WC predicts that CaIrO3-type Ga2O3 (Cmcm) (remark: doubtful: the pseudopotential, basis or grid may have caused an error) has a relative energy E_rel (reference: C2/m structure) of 219.9 meV/atom.
MS2 gives rutile TiO2 (P42/mnm) (remark: doubtful: it includes the strain energy of another functional's geometry) a relative energy E_rel (reference: C2/m structure) of 4.98 meV/atom.